Formula & System & Functional & Minimum C-W distance between adsorbate C and surface W [Å] \\
\hline
3-hexyne adsorbed on bare W(110) & adsorbed without dissociation, 0.88/nm² & vdW-DF2 & 2.23 \\